Crystal; Symmetry; System; Method; Remark; Isotropic ¹⁷⁷Hf hyperfine coupling a [MHz]; Axial ¹⁷⁷Hf hyperfine coupling b (A∥ = a + 2b) [MHz]
hafnium oxide; Pca21, No. 29; native O interstitial, charge +1, spin 1/2, about C1 symmetry, nucleus: Hf with 7 O at 2.03 to 2.25 Å, 4.56 Å from the atom with the most spin; HSE06; "this charge is never the stable one; the electron may be partly the host's own; the isotropic part lacks core polarization"; 5.01; 0.85